r²SCAN+rVV10 gives the etch step (*O)3Si(CF3) + H2O(g) → (*O)3Si(OH) + CHF3(g) (H2O replacing CF3) on low-cristobalite SiO2(101) carrying 4.9 single silanol (≡Si–OH) sites per nm² (simulation cell of 1.63 nm²) (remark: this method missed its lab check on barriers; a higher saddle may lie on the way) an Ea (from the adsorbed state) of 1.57 eV, a transition state energy ETS referenced to the free reactants of 0.99 eV and a reverse barrier from the adsorbed products of 2.82 eV. r²SCAN with semicore states gives the 24 Ga atoms in amorphous InGaZnO4 (sample 5, generated by quenching, no defect introduced) (remark: such values missed their lab check; a learned potential made the glass) an avg. ⁷¹Ga QCC magnitude (C_Q, all sites) of 18.2 MHz, a magnitude of the ⁷¹Ga quadrupole coupling constant C_Q averaged over the 18 atoms with 4 O nearest neighbors of 18.0 MHz and a magnitude of the ⁷¹Ga quadrupole coupling constant C_Q averaged over the 5 atoms with 5 O nearest neighbors of 20.5 MHz.